Simulation summary

monoclinic FeNbV2O8 [#3]
functional: r²SCAN+U
volumetric mass density: 5.07 g cm⁻³
E_compound − E_competing phases: 36 meV/atom

cubic NaBaGaH6 [#216]
functional: HSE06
computed direct band gap: 2.96 eV

cubic La3Cu4ThO12 [#204]
functional: r2SCAN
largest atomic magnetic moment: 0.56 μB
spontaneous magnetization: 0.00 T
absolute DOS spin polarization at E_F: 0.0 %
ferromagnetic stabilization energy relative to the lowest competing magnetic order: -37 meV per magnetic atom

orthorhombic KAuS2 [#55], no spin
functional: r2SCAN
volumetric mass density: 4.92 g cm⁻³
cohesive energy: 3.23 eV per atom

monoclinic CrSiO3(OH) [#6]
functional: r²SCAN+U
magnetic moment per atom: 0.00 μB/atom

monoclinic AgNiCl4 [#10]
functional: r²SCAN+rVV10
remark: the magnetic order is undecided
largest atomic magnetic moment: 1.61 μB
spontaneous magnetization: 0.00 T
absolute DOS spin polarization at E_F: 0.0 %
ferromagnetic stabilization energy relative to the lowest competing magnetic order: -3 meV per magnetic atom

HfO2 [P-3m1], no spin
functional: PBE
enthalpy of formation: -3.23 eV per atom
experimental value: HfO2 (phase not stated): formation enthalpy = -1140 kJ/mol (298 K)

orthorhombic KTeO3 [#46]
functional: r2SCAN
average volume per atom: 15.5 Å³ per atom

rhombohedral K2LiInF6 [#146]
functional: PBE0
computed VBM–CBM gap: 8.27 eV

TiNiSi-type YPdAl
functional: r2SCAN
volumetric mass density: 6.21 g cm⁻³
E_compound − E_competing phases: -47 meV/atom
cohesive energy: 4.85 eV per atom
N(E_F): 0.44 per eV per atom

monoclinic Na5Ca3Mn2Se10 [#12]
functional: r2SCAN
Se p contribution to the DOS at the Fermi level: 96 %

HgMnF6 [R-3]
functional: HSE06
computed direct band gap: 4.47 eV

rhombohedral potassium magnesium carbonate [#166]
functional: PBE0
magnetic moment per atom: 0.00 μB/atom

Sr3Fe2O5 [Immm]
functional: r²SCAN+U
enthalpy of formation: -2.46 eV per atom

monoclinic K4W2O6S2·3H2O [#15]
functional: an optimally tuned hybrid (PBE-based, with a spin-orbit correction)
computed E_g^dir − E_g (optimally tuned hybrid): 0.02 eV

monoclinic CuPdS4 [#10]
functional: r²SCAN+rVV10
enthalpy of formation: -0.25 eV per atom

LiPdF3 [R3c]
functional: r2SCAN
magnetic moment per atom: 0.00 μB/atom

K2NbHO3 [I4mm]
functional: r²SCAN, harmonic
r2SCAN-calculated lowest optical vibrational frequency at Γ (minus sign for imaginary modes): -86 cm-1
ω_max(Γ) (r2SCAN, no LO-TO splitting): 1062 cm-1
lowest phonon frequency at cell-doubling wave vectors from r2SCAN (negative values denote imaginary modes): -83 cm-1
phonon ω_min (r2SCAN, negative if imaginary, else 0): -86 cm-1
highest r2SCAN phonon frequency: 1148 cm-1

NaRh2B2 [Fddd]
functional: r2SCAN
volumetric mass density: 5.95 g cm⁻³
E_compound − E_competing phases: 6 meV/atom
cohesive energy: 5.21 eV per atom
N(E_F): 0.21 per eV per atom

monoclinic NaFeSiF7 [#12]
functional: r2SCAN
volumetric mass density: 2.98 g cm⁻³
cohesive energy: 4.64 eV per atom

tetragonal LiTiCl4 [#119]
functional: r²SCAN+U
magnetic moment per atom: 0.00 μB/atom

orthorhombic AlSi2N3H2 [#36]
functional: PBE
magnetic moment per atom: 0.00 μB/atom

orthorhombic K2PtTe2 [#71]
functional: r2SCAN
magnetic moment per atom: 0.00 μB/atom

hexagonal ThAl2C [#194]
functional: PBE
average volume per atom: 19.3 Å³ per atom

Cs3Sb2Cl9 [R3m]
functional: r²SCAN+rVV10
magnetic moment per atom: 0.00 μB/atom

trigonal YMg2F7 [#162]
functional: r2SCAN
elastic shear modulus: 46 GPa
Young modulus: 121 GPa

Sr2NiH4 [C2/c], gap: HSE06, wavelength: 480, thickness: 500
functional: r²SCAN with independent particles and HSE06's gap, at long wavelengths
n(0) (IPA): 2.33
independent-particle birefringence Δn in the long-wavelength limit: 0.061

rhombohedral Hf3ZrOs5Sn [#166]
functional: HSE06
computed direct band gap: 0.65 eV

NbPb7S2 [P-6m2], wavelength: 633, thickness: 10
functional: r²SCAN+rVV10, from the optical spectrum
free-carrier plasma energy: 6.17 eV

orthorhombic TaNSe [#59]
functional: r2SCAN
magnetic moment per atom: 0.00 μB/atom

monoclinic TlLu5Se8 [#12]
functional: r²SCAN+rVV10
volumetric mass density: 7.37 g cm⁻³
E_compound − E_competing phases: 38 meV/atom
cohesive energy: 5.25 eV per atom

orthorhombic CsAuTiTeSe2 [#63]
functional: r²SCAN+rVV10
volumetric mass density: 6.46 g cm⁻³
E_compound − E_competing phases: 144 meV/atom
cohesive energy: 3.81 eV per atom
N(E_F): 0.12 per eV per atom